Simulation summary

HSE06 gives rhombohedral Cs2FCl (R-3m, rhombohedral) a computed lowest direct band-gap energy E_dir of 6.346 eV.
rVV10 predicts that CuC2N3 (Cmcm) (+2% biaxial strain in the (010) plane, other dimensions held) (remark: doubtful: it relaxed to a cell whose proportions differ from the given one's by over 8%) has a minimum optical phonon frequency ω_min at the Γ point (imaginary modes negative) of 16.10 cm⁻¹.
HSE06 predicts that hexagonal YZnGa (P6_3mc, hexagonal) (4 GPa) (remark: without LO-TO splitting) has a top zone-centre optical mode of 228 cm⁻¹.
r2SCAN gives monoclinic CdMgZn3S2Te3 (Cm, monoclinic) an ε(0) of 9.5.